Simulation summary

HSE gives a neutral Mo antisite on the Ta site in Zr2Ta2MoC5 (zirconium tantalum molybdenum carbide) in No. 12 (30-atom host supercell, chemical potentials taken from the elemental phases) (remark: doubtful: it includes the strain energy of another functional's geometry) an energy of formation of 1.74 eV.

TM gives PtPd2Te4Se2 in No. 8 (remark: doubtful: the average over energy may be far from the value at the Fermi level itself, and can even change the other way) a D(E) averaged from about 0.4 eV below to about 0.4 eV above EF of 0.403 states/eV per atom.

HSE gives a neutral Sc vacancy in ordered ScTe0.5S0.5 in No. 194 (32-atom host supercell, chemical potentials taken from the elemental phases) (remark: doubtful: it includes the strain energy of another functional's geometry) an energy of formation of 1.33 eV.

r²SCAN gives a neutral Cu-on-Te antisite (next to 2 Co and 2 Cu) in Co3Cu3Te8 in R-3m (28-atom cell, from the pure elements) an energy of formation of 2.20 eV.

GGA-PBEsol predicts that a (001) slab of TaVSi (tantalum vanadium silicide) in No. 62 (7.8 Å thick film) has a D(E) averaged from about 0.2 eV below to about 0.2 eV above EF of 0.659 states/eV per atom.

GGA-PBEsol predicts that a La-for-Ca substitution in kutnohorite CaMnC2O6 (1/4 substitution) has a ΔE_sub of 1.28 eV.

optB86b-vdW predicts that a neutral Pt vacancy in Nb-Rh-Pt compound NbRh2Pt in No. 123 (32-site supercell) has a D(E) averaged from about 0.4 eV below to about 0.4 eV above EF of 0.614 states/eV per atom.

EAM (force field) gives the Co-Ni-Cu-Pt compound CoNi2CuPt in No. 5 a shear sound speed (polycrystalline) of 2.284 km s⁻¹ and a Debye temperature from elastic constants of 338.4 K.

r²SCAN predicts that a (100) slab of Ta-Co-Al compound TaCo4Al3 in No. 139 (8.2 Å thick film) has a surface energy per unit area of 2.39 J m⁻².

LDA predicts that Sc8Pt6SnGe in Fmm2 (remark: doubtful: it includes the strain energy of another functional's geometry) has a mixing energy relative to Sc4Pt3Ge and Sc4Pt3Sn in the Pmm2 structure of 4.668 meV/atom.

r²SCAN gives the (010) surface of Hf2Se3 in C2/c (11.1 Å film) an electron work function of 4.04 eV.

HSE gives a (001) slab of Hf2TaGe6 (hafnium tantalum germanide) in No. 21 (13.8 Å thick film) an electron work function of 3.83 eV.

GGA-PBEsol predicts that La2NiCuO6 (lanthanum nickel copper oxide) in No. 148 has a frequency of the lowest Γ-point optical mode (negative values denote imaginary frequencies) of 66.80 1/cm.

HSE predicts that La2Y2Ge2O in No. 139 has a D(E) averaged from about 0.2 eV below to about 0.2 eV above EF of 0.810 states/eV per atom.

r²SCAN+SOC predicts that a (100) slab of Pt-Cu compound Pt2Cu in No. 63 (5.6 Å thick film) has a D(E) averaged from about 0.2 eV below to about 0.2 eV above EF of 1.179 states/eV per atom.

OFR2 predicts that SrAc2S2H4 in No. 139 (remark: doubtful: it includes the strain energy of another functional's geometry) has an enthalpy of formation of -1.36 eV/atom.

rVV10 predicts that a neutral native S interstitial in ZrSn3S7Se in No. 156 (36-atom host supercell, chemical potentials taken from the elemental phases) has an energy of formation of 1.05 eV.

HSE gives LaAuSi (lanthanum gold silicide) in No. 194 a D(E) averaged from about 0.4 eV below to about 0.4 eV above EF of 0.394 states/eV per atom.

SCAN+rVV10 predicts that a Se-for-S substitution (6-fold site) in Sc6ZrS8 (scandium zirconium sulfide) in No. 225 (1/32 substitution) has a D(E) averaged from about 0.4 eV below to about 0.4 eV above EF of 0.505 states/eV per atom.

GGA-PBEsol gives neutral He in an interstitial position in LaCu2O4 (lanthanum copper oxide) in No. 88 (28-site supercell) a D(E) averaged from about 0.4 eV below to about 0.4 eV above EF of 0.374 states/eV per atom, a DOS spin polarization near EF of 9.57 %, a M_tot per cell of 3.338 μ_B and a maximum local spin moment of 0.316 μ_B.

GGA-PBEsol gives Sc9Bi3CN2 in No. 164 an enthalpy of formation of -1.00 eV/atom.

GGA-PBEsol gives ordered Zn0.25Cd0.25Hg0.5Te in No. 8 a mixing energy relative to CdHgTe2 and ZnHgTe2 in the P3m1 structure of -1.036 meV/atom.

r²SCAN gives a neutral P vacancy (next to 1 Al and 3 In) in ordered In0.6Al0.4P0.6Sb0.4 in No. 8 (30-atom host supercell, chemical potentials taken from the elemental phases) an energy of formation of 3.17 eV.

r²SCAN gives the SnSSe (110) surface in No. 216 (9.4 Å thick film) an ionization potential of 5.75 eV.

PET-OMAD-S (machine-learned potential) gives a neutral H interstitial in Ba2PdAg3Sb4 in P-4m2 (30-atom cell, from the pure elements) an energy of formation of 0.01 eV.

HSE gives In2GaAs2Sb in I-4m2 a calculated largest energy gap near the Fermi level of 0.215 eV and a calculated HOMO-LUMO energy gap ΔEHL of 0.215 eV.

GGA-PBEsol predicts that a (110) slab of RhPtGe (rhodium platinum germanide) in No. 216 (4.1 Å thick film) has a D(E) averaged from about 0.2 eV below to about 0.2 eV above EF of 1.133 states/eV per atom.

GGA-PBEsol gives the (100) surface of Rb2CuAuCl6 in I4/mmm (7.0 Å film) a calculated lowest direct bandgap of 1.185 eV.

GGA-PBEsol predicts that a Ni-for-Pd substitution (5-fold site) in Y2Pd3ZnSi4 (yttrium palladium zinc silicide) in No. 115 (1/12 substitution) has a ΔE_sub of -0.17 eV.

HSE gives a (101) slab of Mn-Co compound MnCo5 in No. 123 (11.9 Å thick film) (remark: doubtful) a net spin moment of 2.20 μB per atom.

HSE predicts that a (100) slab of Na2Tl3Br5 (sodium thallium bromide) in No. 12 (12.7 Å thick film) has a calculated band gap of 3.65 eV.

HSE predicts that a (100) slab of Mg-Y-Au compound Mg2YAu2 in No. 139 (8.1 Å thick film) (remark: doubtful) has a D(E) averaged from about 0.2 eV below to about 0.2 eV above EF of 0.413 states/eV per atom.